We ran r2SCAN ΔSCF on r2SCAN+rVV10 geometries on a surface Hf atom (bonded to 7 O; 1.8 Å below the adsorbate-free surface's top heavy atom) beside reacted EtCOOH (split into C3H5O2 (on Hf) and H (on O)) on hydroxylated monoclinic HfO2(-111), with 2.3 terminal OH and 2.3 bridging OH per nm² (coverage 0.76 per nm²) (remark: its lab check passed, but had no case like this; other products may be lower; less sure for a transition metal in a compound) and found that its core-level Hf 4f7/2 binding-energy shift (relative to the substrate's own line) is 0.17 eV, its initial-state part of the Hf 4f7/2 shift (relative to the substrate's own line) is 0.07 eV and its final-state (screening) part of the Hf 4f7/2 shift (relative to the substrate's own line) is 0.10 eV.